[PBEsol on rescaled r2SCAN geometries] cubic osmium monosilicide (Pm-3m) (remark: not checked against measurements): area-normalized bulk ballistic conductance G_bal/A along [001] at room temperature = 0.445 ×10¹⁵ S/m²